Simulation summary

Q: What does r2SCAN+U give for NiS₂O₇ [No. 14]?
A: The E_form is -1.44 eV per atom.

Task: estimate the r2SCAN+rVV10 result for IrSc₃O₇ [No. 20].
Answer: mean atomic volume 11.1 Å³ per atom

Q: What does DFT (r2SCAN) give for Ti6CO2 [P-31m]?
A: The E_form is -1.54 eV per atom.

Q: What does DFT (r2SCAN) give for Ta₂K₃As₄O₁₂Cl [No. 147]?
A: The shear modulus G is 22 GPa and the elastic modulus (E) is 50 GPa.

Task: estimate the r2SCAN+rVV10 result for SnMg₂₅Se₂₇ [No. 107].
Answer: net magnetization 0.00 Bohr magnetons per atom

Task: estimate the DFT (r2SCAN) result for Hf7Nb42Ge23 [Pm].
Answer: net magnetization 0.00 Bohr magnetons per atom

Task: estimate the r2SCAN+rVV10 result for the (100) surface of V7Te10 [P-1].
Answer: WF 5.03 eV

Q: What does r2SCAN+U give for Ti2VO5 [C2/c]?
A: The mean linear CTE at 300 K (r2SCAN+U, full QHA) is 5.5 10⁻⁶/K and the percentage of the positive CTE contribution offset by negative-Grüneisen modes at 300 K (r2SCAN+U) is 1 %.

Task: estimate the hybrid DFT (HSE06) result for Al₁₂Ba₇O₂₅ [No. 160].
Answer: calculated E_gap 3.20 eV

Q: What does r2SCAN+rVV10 give for LaBaHOF₂ [No. 166]?
A: The mean atomic volume is 17.4 Å³ per atom.

Task: estimate the DFT-PBEsol result for CdTa₂C [No. 166].
Answer: ρ_calc 13.25 g/cm³, formation energy ΔE_cp relative to the most competing phases 70 meV/atom and DOS at the Fermi level 0.36 per eV per atom

Q: What does DFT (r2SCAN) give for Ti2CN [R-3m]?
A: The mean formation energy of a set of vacancies is 2.29 eV.

Task: estimate the DFT (r2SCAN) result for SmUN2 [R-3m] (remark: 4f moments left out).
Answer: net magnetization 0.00 Bohr magnetons per atom

Task: estimate the r2SCAN+rVV10 result for InBi₃S₆ [No. 11].
Answer: mean atomic volume 24.4 Å³ per atom

Q: What does DFT (r2SCAN) give for the (100) surface of CoAlGeO5 [Cc] (no spin) (remark: may be polar)?
A: The surface energy is 1.94 J m⁻².

Task: estimate the DFT-PBEsol result for the (101̄1) surface plane of Re₅WSc₃ [No. 166].
Answer: WF 3.51 eV